DFT results

r²SCAN with HSE06 band edges predicts that substitutional Li on the Sr site in tetragonal BaSr$_{4}$Au$_{2}$O$_{8}$ (I4/mmm, No. 139) (remark: further charges may be stable) has a trap level E$_{t}$ − E$_{v}$ (-/0) of 0.63 eV and a trap depth E$_{c}$ − E$_{t}$ (-/0) of 2.38 eV.

DD-RSH-CAM gives an interstitial H atom in trigonal MgZn$_{2}$N$_{2}$ (P$\bar{3}$m1, No. 164) a trap level E$_{t}$ − E$_{v}$ (0/+) of 1.62 eV and a trap depth E$_{c}$ − E$_{t}$ (0/+) of 0.00 eV.

DD-RSH-CAM gives substitutional N on the Te site in orthorhombic CuHg$_{2}$AlTe$_{4}$ (Pmn2$_{1}$, No. 31) (on the 2a site, fractional coordinates 0, 0.14, 0.65) a trap level E$_{t}$ − E$_{v}$ (-/0) of 0.03 eV and a trap depth E$_{c}$ − E$_{t}$ (-/0) of 1.28 eV.

HSE06 predicts that substitutional Li on the Zn site in trigonal CdZnTe$_{2}$ (P3m1, No. 156) has a trap level E$_{t}$ − E$_{v}$ (-/0) of 0.08 eV and a trap depth E$_{c}$ − E$_{t}$ (-/0) of 1.61 eV.

r²SCAN with HSE06 band edges predicts that P on Se's site in BiCoSe (P213) has a trap level E$_{t}$ − E$_{v}$ (-/0) of 0.01 eV and a trap depth E$_{c}$ − E$_{t}$ (-/0) of 0.82 eV.

r²SCAN with HSE06 band edges gives Se on F's site in SrCuSeF (P4/nmm) a trap level E$_{t}$ − E$_{v}$ (-/0) of 0.11 eV and a trap depth E$_{c}$ − E$_{t}$ (-/0) of 2.38 eV.

r²SCAN with HSE06 band edges gives substitutional Pm on the Ba site in tetragonal Ba$_{4}$Sn$_{3}$O$_{10}$ (I4/mmm, No. 139) (reduced coordinates (0, 0, 0.3), position 4e) (remark: 4f levels left out) a trap level E$_{t}$ − E$_{v}$ (0/+) of 3.11 eV and a trap depth E$_{c}$ − E$_{t}$ (0/+) of 0.01 eV.

r²SCAN with HSE06 band edges predicts that Mg on Ga's site in InGaN2 (I-42d) has a trap level E$_{t}$ − E$_{v}$ (-/0) of 0.04 eV and a trap depth E$_{c}$ − E$_{t}$ (-/0) of 1.45 eV.